Calculated properties

DFT-r2SCAN gives decohesion between adjacent (10-14) planes in Al2O3 (aluminum oxide) (No. 167) (corundum-type structure, a cut that shares one atomic plane's atoms between the two sides, with O outermost on both sides) (remark: this cut was chosen for its relaxed work, and a flat one may break fewer bonds; on a k-mesh that may miss the band edges) a computed bandgap at a rigid opening displacement of 1.05 Å of 3.37 eV, a computed bandgap at a rigid opening displacement of 1.4 Å of 2.18 eV, a computed bandgap at a rigid opening displacement of 1.9 Å of 1.03 eV, a computed bandgap at a rigid opening displacement of 2.6 Å of 0.28 eV and a computed bandgap at a rigid opening displacement of 3.6 Å of 0.10 eV. ωB97X-D3(BJ) predicts that the reactant complex of the gas-phase protolysis WBr3F2 + HF → WBr2F3 + HBr (doublet) has an entropy with respect to the infinitely separated reactants (298 K, 1 bar) of -131.5 J/(mol K), a Hirshfeld fragment charge (first reactant) of -0.13 e and a total spin population on the atoms of the first reactant of 0.99.